First-principles data

1. pristine (0001) facet of Ru, ordered monolayer of the sulfonic acid C18H38O3S (R-SO3H → RSO3* + ½ H2, R = octadecyl), coverage 3.17 molecules nm⁻², 1 per surface cell: r²SCAN+rVV10 on rev-vdW-DF2 geometries (remark: not checked against measurements) reaction energy per molecule relative to the uncoated surface and gas-phase molecules (negative = favorable) -3.48 eV, work function of the bare surface 5.16 eV
2. amorphous SiO2 with a surface OH density of 4.1 nm⁻², surface O atom (bonded to Si; accepting an H bond from N, accepting an H bond from O; 0.1 Å below the adsorbate-free surface's top heavy atom) beside reacted tBuNH2 (turned into C4H12N (with H from the slab, with no bond to the surface)), 0.69 nm⁻² coverage: r²SCAN ΔSCF on r²SCAN+rVV10 geometries (remark: its lab check passed, but had no case like this; one small patch, and a learned potential made the glass; the surface is metastable, as it has a lower form; other products may be lower) O 1s XPS peak position on a binding-energy scale zeroed at the adsorbate-free surface's vacuum level and calibrated with one measured line 536.20 eV, ΔBE(O 1s) vs. the substrate peak -2.01 eV, O 1s CLS in the initial-state approximation, relative to the substrate peak -1.75 eV, final-state contribution to the O 1s core-level shift relative to the substrate peak -0.26 eV
3. the aqueous cleavage of the Si-O bond of Si(OH)2-O in the ring Si(OH)2O(Si(OH)2O) (a cluster model of strained SiO2) by HF with H3O⁺, 3 further explicit waters, etchant at 1 mol/L, its parts already together, associative path: r²SCAN-D4/SMD//B3LYP-D4 (remark: this method missed its lab check; a structure keeps a stray imaginary mode) Gibbs free energy ΔG at 25 °C of the second transition state, involving cleavage of the Si–O bond and 3 hydrogen transfers, referenced to infinitely separated reactants 2.7 kJ mol⁻¹
4. gas-phase DEA reaction GeCl3(NSi2H6) + e⁻ → GeCl2(NSi2H6)⁻ + Cl: B2GP-PLYP-D3(BJ)//ωB97X-D3(BJ) (remark: not checked against measurements) thermochemical onset at 0 K 0.36 eV
5. C-type Y2O3, O–H defect pair (O_{i}–H_{i}), net charge +1 e: r²SCAN (remark: such values missed their lab check) initial-state ΔBE(O 1s) vs. defect-free crystal (single atom at r = 1.6 Å from defect center) 2.90 eV, initial-state ΔBE(O 1s) vs. defect-free crystal (single atom at r = 1.8 Å from defect center) 1.94 eV, initial-state ΔBE(O 1s) vs. defect-free crystal (single atom at r = 2.1 Å from defect center) 2.81 eV, initial-state ΔBE(O 1s) vs. defect-free crystal (single atom at r = 2.4 Å from defect center) 0.27 eV, initial-state ΔBE(O 1s) vs. defect-free crystal (single atom at r = 2.6 Å from defect center) 0.15 eV, initial-state ΔBE(O 1s) vs. defect-free crystal (single atom at r = 2.8 Å from defect center) 0.52 eV
6. BN (F-43m), La-on-B substitution, charge state q = 0: r²SCAN La displacement from the ideal lattice site 0.00 Å
7. reactant complex of the gas-phase reaction MoH2Cp2 + Si(OSiH3)3 → MoHCp2 + SiH(OSiH3)3, doublet; second reactant: a molecular model of an E′ centre, which is a threefold Si with an unpaired electron; surface modeled: silica: r²SCAN-D4//ωB97X-D3(BJ) (remark: not checked against measurements) enthalpy at 298 K with respect to the infinitely separated reactants -143.9 kJ mol⁻¹
8. gas-phase silylation Ni(CH2CHCH2)Cp + SiH2Cl2 → Ni(SiHCl2)Cp + CH3CHCH2: ωB97X-D3(BJ) length of the new hydrogen–carbon bond in the second reaction product 1.10 Å, second-product Mayer bond order for the newly created H–C bond 0.96
9. aqueous [Zr(H2O)8]⁴⁺, square antiprismatic, singlet: ωB97M-V/SMD//B3LYP-D4 with no outer waters min. Zr–O(aqua) Wiberg bond order (WBO) 0.42, largest Zr–water Wiberg bond order 0.43
10. gas-phase reaction SiI(CH3)3 → C2H6 + SiICH3: CCSD(T)//PBE0-D3(BJ) (remark: not checked against measurements) enthalpy of reaction at 298 K 238.9 kJ mol⁻¹
11. clean Si(001)-(2×1), reaction C2H2(g) → C2H2* (addition to dangling bonds; one C atom bonds to each site) at the two atoms of one dimer (bare Si and bare Si), 2.36 nm² supercell: transition-state theory on HSE06-D3(BJ)//r²SCAN+rVV10 (remark: r2SCAN+rVV10 missed its lab check on barriers; a barrierless path may exist) log10 k_ads→TS (k in s⁻¹) at 400 °C 11.7, log10 k_ads→TS (k in s⁻¹) at 600 °C 11.8, log10 k_ads→TS (k in s⁻¹) at 800 °C 11.9, log10 k_ads→TS (k in s⁻¹) at 1000 °C 12.0
12. gaseous VCl3(NCO), name: trichloro(isocyanato)vanadium: B2GP-PLYP-D3(BJ)//ωB97X-D3(BJ) (remark: not checked against measurements) first vertical ionization energy 8.24 eV, adiabatic ionisation potential (AIP) 8.18 eV, EA (vertical) 3.20 eV, AEA 3.79 eV, VDE of the anion 4.19 eV